Crystal & Theory & Remark & Result \\
\hline
PrPt$_2$(110)/YNiBi(110) & r²SCAN+rVV10 with HSE06 band edges & this method failed a lab check: a barrier's change between two metals on one substrate; 4f levels left out & barrier height Φ$_{Bn}$ 0.26 eV; barrier height Φ$_{Bp}$ -0.05 eV \\
CaZrO$_3$/NaTa$_{0.75}$Nb$_{0.25}$O$_3$, coherently strained to (001)-oriented BaTiO$_3$ & a dielectric-dependent hybrid + spin-orbit coupling & this method failed a lab check: barrier for electrons & conduction band offset of NaTa$_{0.75}$Nb$_{0.25}$O$_3$ with respect to CaZrO$_3$ -2.141 eV \\